First-principles data

Calculations on the reaction O-SiH2(NHtBu)* + N2O → O-SiH(NHtBu)(OH)* + N2 (oxidant's insertion; following O-H* + SiH2(NHtBu)2 → O-SiH2(NHtBu)* + tBuNH2; the grafted Si is bonded to one O of the surface) on α-cristobalite SiO2(101) with 4.9 single silanols per nm² (1.63 nm² cell) with r2SCAN+rVV10 (remark: not checked against measurements; a lower path may exist) yield a transition-state energy above the adsorbed reactants of 2.09 eV, a transition-state energy relative to the separated reactants of 1.76 eV, a reverse activation energy relative to the adsorbed products of 6.16 eV and an overall kinetic barrier (largest E_later − E_earlier over all pairs of states, counting desorption) of 2.09 eV.